Computed values

crystal & space group & theory & remark & total-energy difference E − E_C2/m [meV/atom] \\
\hline
zinc-blende Si$_{0.5}$Ge$_{0.5}$ & - & GFN1-xTB (tight binding) & - & 9.89 \\
t-selenium & - & PET-MAD-S 1.6 (machine-learned potential) & doubtful: it includes the strain energy of another functional's geometry & -235.8 \\
ordered Mg$_{0.5}$Zn$_{0.5}$O & R-3m & DFT-LDA & doubtful: it includes the strain energy of another functional's geometry & 4.55 \\
LiNbO3-type zinc metatitanate & - & GGA-PBEsol & - & -70.60 \\
alumina & R-3 & GGA-PBE & - & 51.83 \\
InSn & P6$_{3}$/mmc & GGA-PBEsol & doubtful & 83.99 \\
vanadium dioxide & I4$_{1}$/amd & SCAN & doubtful: it includes the strain energy of another functional's geometry & 51.86 \\
InGa & R-3m & PET-OMat-S (machine-learned potential) & - & -0.15 \\
PbS$_{2}$Sn & R-3m & rev-vdW-DF2 & - & -0.07 \\
ordered Mg$_{0.75}$Zn$_{0.25}$O & Pm-3m & WC & doubtful: it includes the strain energy of another functional's geometry & -1.42 \\
diamond cubic silicon & Fd-3m & GGA-PBEsol & doubtful: it includes the strain energy of another functional's geometry & -70.86 \\
post-perovskite MgGeO3 & Cmcm & optB88-vdW & - & 4.76 \\
HfZrO4 & I41/a & GGA-PBEsol & doubtful: it includes the strain energy of another functional's geometry & -21.76 \\
aluminum tantalate & Cmmm & GGA-PBEsol & doubtful: it includes the strain energy of another functional's geometry & 44.61 \\
Ta2S5 & Pbam & RPBE & doubtful: it includes the strain energy of another functional's geometry & 25.43 \\
cubic perovskite bismuth ferrite & - & revPBE & doubtful: it includes the strain energy of another functional's geometry & 79.36 \\
NbO$_{8}$Ti$_{3}$ & P2/m & r²SCAN & - & -1.00 \\
bismuth monoiodide & Pm-3m & SCAN & doubtful: it includes the strain energy of another functional's geometry & 645.2 \\
CuLiO$_{2}$ & R-3m & GGA-PBE & not the ground state; doubtful: it includes the strain energy of another functional's geometry & 60.90 \\
bridgmanite (MgSiO3) & Pnma & GGA-PBE & doubtful: it includes the strain energy of another functional's geometry & -28.39 \\
post-perovskite gallium oxide & - & WC & doubtful: the pseudopotential, basis or grid may have caused an error & 219.9 \\
CoGe & P63/mmc & r²SCAN & doubtful: it includes the strain energy of another functional's geometry & 56.72 \\
titanium monoxide & Pm-3m & r²SCAN & doubtful: it includes the strain energy of another functional's geometry & 83.80 \\
baddeleyite-type hafnium oxide & - & GGA-PBE & - & -42.65 \\